Simulation summary

formula & system & functional & volume per cation site (at the transition state) [Å³] & calculated band gap (at the transition state) [eV] \\
\hline
ferroelectric orthorhombic HfO$_2$ (space group Pca21) with 3.12% of the anion sites occupied by N and 3.12% by F & uniform P → −P switching, O through the cation planes via Pbcm, unstressed Hf$_{32}$O$_{60}$N$_2$F$_2$ cell & r2SCAN+rVV10 & 32.58 & 4.32 \\